Formula	Case	Method	Remark	Result
Zn-O bond-breaking step in the etching of In, Ga, Zn or Sn oxide (e.g. IGZO or ITO, modeled by the Zn(OH)(H2O)2-OGa(OH)2(H2O) cluster) by aqueous HF2⁻	3 further explicit waters, etchant at 1 mol/L, a path on which the metal first binds the new group	PBE0-D3(BJ)/SMD//B3LYP-D4	this method missed its lab check; the change with temperature is unreliable; the metal has fewer neighbors than in many solids, so may react far more easily than its film; the metal may hold too few waters; ωB97M-V's barriers on metals are below measured ones; forms with a further bridge, which can be much lower, were left out	log10 of the Eyring rate per bond in s⁻¹ (80 °C, 1 mol/L of etchant) 9.7
amorphous phase of In-Ga-Zn-O with 1:2:1 cation stoichiometry	nearest metal to an H on metal at interstitial H (charge -1)	HSE06 ΔSCF on r2SCAN geometries	not checked against measurements; a learned potential made the glass; without the cell's charged background, about 0.2 eV higher per unit of positive charge; most sites include a lasting rearrangement of the glass; most sites probably have a lower form	core-level Ga 2p binding-energy shift (relative to its element's mean in the defect-free film, mean over 5 sites where that is Ga) -0.43 eV; core-level Ga 2p binding-energy shift (relative to its element's mean in the defect-free film, lowest of 5 sites where that is Ga) -0.67 eV; core-level Ga 2p binding-energy shift (relative to its element's mean in the defect-free film, highest of 5 sites where that is Ga) 0.13 eV; core-level Zn 2p binding-energy shift (relative to its element's mean in the defect-free film, mean over 8 sites where that is Zn) -0.07 eV; core-level Zn 2p binding-energy shift (relative to its element's mean in the defect-free film, lowest of 8 sites where that is Zn) -0.52 eV; core-level Zn 2p binding-energy shift (relative to its element's mean in the defect-free film, highest of 8 sites where that is Zn) 0.28 eV
bare amorphous InGaZnO4	O atom (bonded to H and O; donating an H bond to O) of intact adsorbed H2O2, coverage 0.86 per nm²	r2SCAN+rVV10	one small patch, and a learned potential made the glass; at best metastable, as a reacted form is lower	bond length O-H 1.00 Å; bond length O-O 1.45 Å; hydrogen-bond length from H to its acceptor (donated to O) 1.65 Å; height above the adsorbate-free surface's top heavy atom -0.3 Å
a 5-layer stack of WS2 in AbA BaB AcA CbC BcB stacking	sites lettered from the bottom, anions in capitals	optB86b-vdW	not checked against measurements	lattice constant (fixed at the lone layer's) 3.168 Å; interlayer binding energy (per interface) 25.26 meV/Å²; electrostatic potential step (vacuum above minus below) -115.3 mV; out-of-plane 2D polarization (positive upward) -1.021 pC/m